[r²SCAN molecular dynamics] monolayer of WSe2, one impact of a neutral 35 eV Ar atom, incident along the normal, on a line that passes 0.51 Å from Se at the top and 1.48 Å from W 1.7 Å below the top, slab at 0 K, depths below the host's highest atom, negative above it (remark: one trajectory, not a mean): distance of the incident particle from the nearest target atom 1 fs into the simulation = 3.85 Å, distance of the incident particle from the nearest target atom 6 fs into the simulation = 3.21 Å, distance of the incident particle from the nearest target atom 11 fs into the simulation = 2.57 Å, distance of the incident particle from the nearest target atom 16.2 fs into the simulation = 1.96 Å, distance of the incident particle from the nearest target atom 23.9 fs into the simulation = 1.50 Å, distance of the incident particle from the nearest target atom 34.7 fs into the simulation = 2.42 Å
[LAK on r²SCAN geometries] a-InGaZnO (In:Ga:Zn = 3:2:1), In atom (bonded to 5 O and 1 H; to 6 O without the defect; 2.17 Å from the defect) at interstitial H (charge -1; as H on metal; nearest metals In at 1.8 Å, In at 2.2 Å, Zn at 2.8 Å, In at 3.2 Å and Ga at 3.4 Å) (remark: such values missed their lab check, which had only other elements; a learned potential made the glass; usually not the lowest form at this charge): QCC C_Q for In-115 = -273 MHz
[GGA-PBEsol] α-cristobalite SiO2(101) with 4.9 single silanols per nm², band of the Si-O stretch of O bonded to Ge and Si (mixed with the Ge-O stretch of O bonded to Ge and Si; one mode per cell) at the reacting site after the step Ge-O-H* + Hf(NMe2)4 → Ge-O-Hf(NMe2)3* + HNMe2 (earlier: GeCl4 binds at O-H and loses Cl as HCl, then H2O replaces the grafted group's Cl with OH, releasing HCl (three times)), 1.6 nm² cell (remark: not checked against measurements; the product may have lower forms; rough, from few k-points): IR intensity per cell summed over both in-plane directions = 170 km/mol
[DD-PBE0 on HSE06 geometries] zincite (ZnO), defect pair of a N dopant on an O site and a Na dopant on a Zn site (NO–NaZn), q = +2, S = 1, approximate C1 symmetry (remark: such values missed their lab check; not corrected for spin contamination; values under 150 MHz may be the supercell's): axial ZFS DSS from the spin-spin interaction alone = 33740 MHz, spin-spin ZFS parameter abs(ESS) = 36 MHz
[DD-RSH-CAM] 1T-HfS2, Pt at an interstitial site (Pt_i) (remark: a lower state may be missing; a further charge may be stable; this method missed its lab check): minimum stable charge state = 0.00 e
[optB88-vdW on rev-vdW-DF2 geometries] clean Pt(111), ordered monolayer of the amine C6H7N (R-NH2 → RNH2*, R = phenyl) (remark: not checked against measurements; a small difference, which magnifies errors; at one density or more, not every molecule is bonded to the surface): incremental reaction energy per added molecule (3.75 → 4.28 nm⁻², negative if exothermic) = -1.5 eV, incremental reaction energy per added molecule (4.28 → 5.00 nm⁻², negative if exothermic) = -0.3 eV
[HSE] B_C–H complex near the interface between SiO2 and the polar faces of 4H-SiC, 3.8 Å from the SiO2/4H-SiC(0001) Si-face interface (interface 1), on the 4H-SiC side (remark: one site in one model; shallow levels aren't counted; the passivant doesn't stay bonded at the defect): stable charge state at the VBM of 4H-SiC = 0.00 e, stable charge state for EF at the 4H-SiC conduction band minimum = -2 e
[r²SCAN+rVV10] Si(001)-(2×1) slab with the remaining surface sites passivated by hydrogen, band of the rock of GeH3 bonded to Ge (2 modes per cell) at the reacting site after the step Ge2H6(g) → Ge2H5* + H* (at the two atoms of one dimer (bare Ge and bare Ge)), cell covering 2.4 square nanometres (remark: the product may have lower forms): band composition (share of the assigned motion) = 79 %
[DD-PBE0 on HSE06 geometries] monoclinic HfO2 (P21/c), defect pair of a Sn dopant on a Hf site and Cu at an interstitial site (Sn_Hf–Cu_i), charge +2, spin 1/2, about C1 symmetry, nucleus: O with 1 Cu at 1.91 Å, 2 Hf at 2.15 to 2.21 Å and 1 Sn at 2.17 Å, 1.91 Å from the atom with the most spin: ¹⁷O Fermi contact term = -31.7 MHz, electron–nuclear dipolar coupling constant T for ¹⁷O (A∥ = A_iso + 2T) = -17.1 MHz, Voronoi atomic spin population ρ = 0.093 electrons
[PBEsol ΔSCF on HSE06 geometries] amorphous Al2O3 on amorphous In3GaZn2O8, O atom (bonded to 1 H at 0.99 Å, 1 Al at 1.94 Å and 1 In at 2.27 Å; bonded to the added H; 0.6 Å into the amorphous In3GaZn2O8 from the interface) at an In vacancy with added H (charge 0; 1.7 Å into the amorphous In3GaZn2O8 from the interface) in a stack (remark: atoms' shifts narrowly missed their lab check; one small model of the interface): O 1s BE shift (reference: mean peak position inside the amorphous In3GaZn2O8, defect absent) = 0.86 eV, O 1s core-level shift in the initial-state approximation, relative to the average for atoms inside the amorphous In3GaZn2O8 in the absence of the defect = -0.13 eV, O 1s CLS, screening part (ref. mean line inside defect-free a-In3GaZn2O8) = 0.99 eV
[DD-RSH-CAM] wurtzite CdS (P63mc), Pt on Cd's site: zero-phonon line energy E_ZPL for capture of an electron by the defect with charge +1 = 1.75 eV, reorganisation energy λ for electron capture by a centre of charge +1 = 0.40 eV, average phonon energy ⟨ħω⟩ for electron trapping at a defect of charge +1 = 29 meV, S (Huang–Rhys, lower bound) for e⁻ capture at q = +1 = 13.8, classical barrier for electron capture by multiphonon emission at a center of charge +1 = 1.12 eV, PL peak position for radiative electron capture by the +1 charge state = 1.34 eV
[r²SCAN+rVV10] single Pt adatom on Ir(111) with both in-plane lattice constants reduced by 1.5%: nearest-neighbor Ir distance at the lowest-energy site = 2.56 Å, height above the topmost atom of the clean surface at the most stable adsorption site = 2.06 Å, atoms-in-molecules (AIM) charge at the lowest-energy site = -0.14 e, Hirshfeld spin moment (absolute value) of the adsorbed atom at its global-minimum adsorption site = 0.00 μB, ΔE(hcp − fcc) = 0.084 eV
[rev-vdW-DF2] Ru(CH3NC(CH3)NCH2)(Me-amd) adsorbed on Al/Ru-terminated RuAl(110), Me-amd: N,N'-dimethylacetamidinate: net charge of the adsorbed species by Bader analysis = -1.15 e, ΔΦ upon adsorption (1 adsorbate per 1.77 nm²) = -1.08 eV, highest harmonic wavenumber of the adsorbate = 3083 cm-1
[HSE] ordered Hf0.5Zr0.5O2 (Pc), defect pair of an Al dopant on a Zr site and a W dopant on a Hf site (AlZr–WHf), polar orthorhombic phase, Hf and Zr in alternate (001) planes, charge -1, spin 1, about C1 symmetry, nucleus: Zr with 7 O at 2.04 to 2.28 Å, 3.46 Å from the atom with the most spin (remark: hardly checked against measurements for such a metal; the isotropic part is numerically unsure by about 3 MHz; the isotropic part lacks core polarization): ⁹¹Zr Fermi contact term A_iso = -6.91 MHz
[r²SCAN ΔSCF on r²SCAN+rVV10 geometries] clean Pd(111), surface Pd atom (bonded to 9 Pd, and to C of the adsorbate; 0.1 Å above the adsorbate-free surface's top heavy atom; one of 5 alike) beside reacted W(CO)6 (split into C5O5W (on Pd) and CO (on Pd)), adsorbate coverage of 0.95 per nm² (remark: its lab check passed, but had no case like this; other products may be lower): EB(Pd 3d5/2) (EF = 0, calibrated to one experimental line) = 335.51 eV, Pd 3d5/2 binding energy shift relative to the substrate peak = 0.42 eV, Pd 3d5/2 initial-state shift vs. the substrate line = -0.05 eV, Pd 3d5/2 core-level shift from the substrate line (final-state part only) = 0.47 eV
[harmonic transition-state theory on rev-vdW-DF2] CH2CH(a) → CH2C(a) + H(a) on Ti5Si3(0001)-Si/Ti (remark: this method missed its lab check on barriers; the program warned about an electronic state; an adsorbed atom has sunk below the surface): log10 of the backward rate constant in site⁻¹ s⁻¹ at 300 °C and unit coverages = -2.5
[DD-PBE0 on HSE06 geometries] zinc-blende InP (F-43m), In on P's site, charge +3, spin 1/2, about Cs symmetry, nucleus: P with 4 In at 2.49 to 2.57 Å, 4.51 Å from the atom with the most spin, mean of 2 alike (remark: this charge is never the stable one): Voronoi atomic spin population ρ = 0.048 electrons
[optB88-vdW//rev-vdW-DF2] surface reaction SiH2I2* → SiHI2* + H* on silicon-terminated NiSi2(111) precovered with 5.2 CH2CHCH2/nm², 1.15 nm² of surface per periodic cell (remark: not checked against measurements; the surface itself rearranges; the layer rearranges into a higher form than its reference, and a lower one may exist; the layer has a lower arrangement that the search missed; the search may have missed a lower arrangement of the layer): surface reaction energy ΔE, each adsorbate in its own cell = 0.20 eV
[ωB97X-D3(BJ)] homogeneous gas-phase protolytic reaction between MoHCl4 and H2 producing MoH2Cl3 and HCl: activation entropy at 298 K and 1 bar relative to the separated reactants on the doublet surface = -121.2 J/(mol K), ZPE(TS) − ΣZPE(isolated reactants) for the doublet path = 10.5 kJ/mol
[r²SCAN+rVV10] HfF4(-111), reaction Hf* + 4 F* + H(Me2amd)(g) → Hf vacancy + HfF3(Me2amd)(g) + HF(g) (Me2amd = N,N'-dimethylacetamidinate) at a top Hf atom (originally bonded to 6 F), simulation cell with a 1.78 nm² cross-section parallel to the surface (remark: this method missed its lab check on which materials etch): overall reaction energy, normalized per atom removed = 3.15 eV
[PBEsol (partly with r²SCAN force constants) + T-matrix and Boltzmann transport] β-Ga2O3 (C2/m), Mn dopant on a Ga site (MnGa), octahedral Ga site, neutral charge state, 4 unpaired electrons, defect concentration 1 × 10²⁰ cm⁻³, directionally averaged (remark: the same calculation in r2SCAN missed its lab check; leaves out scattering by the defect's spin or reorientation): LTC at room temperature with the defect modelled solely by its mass difference ΔM = 16.9 W/(m K), κL (300 K, defect IFC perturbation only) = 16.2 W/(m K)
[CCSD(T)//ωB97X-D3(BJ)] gas-phase ion-pair formation e⁻ + InMe2(tBu) → InMe(tBu)⁺ + CH3⁻ + e⁻ (remark: not checked against measurements): thermochemical onset at 0 K = 8.27 eV
[binary-encounter-Bethe (BEB) theory on G0W0 levels//ωB97X-D3(BJ)] gaseous Ru(PhEt), name: (ethylbenzene)ruthenium (remark: not checked against measurements): maximum of the total ionization cross section σ_ion(E) for electron collisions = 30.1 Å², E(σ_max) for electron-impact ionization = 68 eV
[optB88-vdW//rev-vdW-DF2] MoF6 on Si-terminated tetragonal MoSi2(112) in the presence of preadsorbed fluorine (7.3 × 10¹⁴ atoms/cm²), 1.24 nm² of surface per periodic cell (remark: the same calculation in rev-vdW-DF2 missed its lab check on clean surfaces; the surface itself rearranges; the layer rearranges into a higher form than its reference, and a lower one may exist; a ligand has nearly left the adsorbed molecule; may include a further rebuilding of the surface): adsorption energy relative to that on the clean surface (positive = destabilized) = 1.44 eV
[HSE] C_O near the a-SiO2/a-InGaZnO4 interface (model 2), within non-crystalline InGaZnO4, 6.6 Å from interface no. 1 (remark: one site in one model; shallow levels aren't counted; includes a wider rearrangement of the stack): stable charge q between the valence and conduction band edges of a-InGaZnO4 = 6 e
[G₀W₀@r²SCAN + r²SCAN+rVV10 relaxation energies] GaAlSb2 (P-4m2), Ru on Al's site, an ordered alloy (remark: spin-orbit coupling matters here, and is left out; less sure for a partly filled d or f shell; not converged with the cell's size; not checked against measurements): (+/0) thermodynamic transition level above the valence band edge = 0.63 eV
[LAK on r²SCAN geometries] a-In-Zn-O (cation ratio In:Zn = 1:3), O atom (of a hydroxyl; neighbours Zn at 2.03 Å (which has 5 O), In at 2.23 Å (5 O); H at 0.977 Å; 0.98 Å from the defect) at two interstitial H from a split H2 (charge 0; as one H on metal and a hydroxyl; the metals nearest to either H are Zn at 1.6 Å, Zn at 1.7 Å, Zn at 2.5 Å, Zn at 2.5 Å and In at 2.7 Å) (remark: such values missed their lab check; a learned potential made the glass; includes a lasting rearrangement of the glass): C_Q(¹⁷O) = -6.03 MHz, quadrupole asymmetry parameter η = 0.28
[B3LYP-D4/C-PCM with no outer waters] aqueous species Y(H2PO4)2(H2O)6⁺, square antiprismatic, singlet, ligand bound by 2 phosphoryl O, protonated at phosphoryl O ×4; ligand, in any protonation state: phosphate: highest ν_harm = 3840 cm-1
[LAK on r²SCAN geometries] a-InGaZnO4 obtained at a quenching rate of 270 K ps⁻¹, Ga atom (neighbours O at 1.84 and 1.84 Å; H at 1.66 Å; nearest metal Zn at 2.71 Å; 1.34 Å from the defect) with the most spin in its sphere at an O vacancy holding one H (charge 0; as H on metal; the missing O was bonded to 1 In, 1 Ga and 1 Zn; nearest metals Ga at 1.3 Å, Zn at 2.2 Å, In at 2.3 Å, In at 3.1 Å and Ga at 3.5 Å) (remark: not checked against measurements; a learned potential made the glass; it may ionize in a larger cell; the isotropic part lacks core polarization; this form is never the stable one in HSE06): isotropic component of the ⁶⁹Ga hyperfine coupling tensor = 1719 MHz, smallest-magnitude principal value of the ⁶⁹Ga hyperfine tensor = 1637 MHz, ⁶⁹Ga hyperfine principal value (intermediate in magnitude) = 1646 MHz, ⁶⁹Ga hyperfine coupling Azz (largest-magnitude principal value) = 1874 MHz
[r²SCAN+rVV10] clean TiC(100) surface with an adsorbed Nb_2 cluster, most stable flat-lying geometry: min. d(Nb–Nb), intracluster = 2.38 Å, shortest adsorbate–C(surface) distance = 2.14 Å, qB(cluster) = 1.42 e, net Hirshfeld spin moment of the cluster = 0.0 μB, energy to detach the cluster from the support with its shape held frozen (positive if bound) = 6.97 eV
[HSE06 on r²SCAN geometries] a-InGaZnO (In:Ga:Zn = 1:3:6), Zn atom (bonded to 3 O; to 4 O without the defect; 1.99 Å from the defect) at an O vacancy holding one H (charge -1; as H on metal; the missing O was bonded to 1 In, 1 Ga and 2 Zn; nearest metals Zn at 1.5 Å, Ga at 1.7 Å, Zn at 2.0 Å, In at 2.6 Å and Ga at 3.5 Å) (remark: such values missed their lab check; a learned potential made the glass; metals trap two of the electrons, and in HSE06 such forms are almost never as stable as charge +1): ⁶⁷Zn quadrupole coupling constant (C_Q) = 30.8 MHz
[r²SCAN] cubic GaP, migration of the Ag interstitial, path: the lowest for long-range travel, charge +1 (remark: a rival form or path lies close; not checked against measurements): lowest principal component of the activation elastic dipole tensor, transition state minus the orientation average of the ground state (positive if the crystal expands) = -1.7 eV, intermediate principal component of the activation elastic dipole, saddle point minus orientation-averaged ground state (positive if it expands the crystal) = 3.4 eV, ΔP_max, largest principal elastic dipole of the transition state after subtracting the orientation-averaged ground-state dipole (positive for dilatation of the crystal) = 3.4 eV